DFT results

compound & space group & case & functional & remark & result \\
\hline
monoclinic InGaZnO$_4$ & P2/m, no. 10 & v$_\text{Zn}$-H$_\text{i}$ associate, Ga and Zn ordered in rows, charge -1 & DFT (r2SCAN) & such values missed their lab check, which had only other elements & initial-state In 3d binding-energy shift from the perfect crystal (mean over 3 atoms 3.2 Å from the defect's centre) -0.05 eV; initial-state Zn 2p binding-energy shift from the perfect crystal (mean over 2 atoms 3.3 Å from the defect's centre) -0.44 eV; initial-state Ga 2p binding-energy shift from the perfect crystal (mean over 2 atoms 3.4 Å from the defect's centre) -0.49 eV; initial-state Zn 2p binding-energy shift from the perfect crystal (one atom 3.4 Å from the defect's centre) -0.58 eV; initial-state Ga 2p binding-energy shift from the perfect crystal (mean over 2 atoms 3.5 Å from the defect's centre) -0.63 eV \\
bixbyite In$_2$O$_3$ & Ia-3, no. 206 & C$_\text{O}$-H$_\text{i}$ associate, charge -1 & DFT (r2SCAN) & such values missed their lab check, which had only other elements & initial-state In 3d binding-energy shift from the perfect crystal (one atom 2.2 Å from the defect's centre, the lower in value of 2 sorts there) -0.64 eV; initial-state In 3d binding-energy shift from the perfect crystal (mean over 2 atoms 2.2 Å from the defect's centre, the higher in value of 2 sorts there) -0.49 eV; initial-state In 3d binding-energy shift from the perfect crystal (one atom 2.9 Å from the defect's centre) -0.23 eV; initial-state In 3d binding-energy shift from the perfect crystal (one atom 3.3 Å from the defect's centre) -0.39 eV; initial-state In 3d binding-energy shift from the perfect crystal (mean over 2 atoms 3.4 Å from the defect's centre) -0.27 eV \\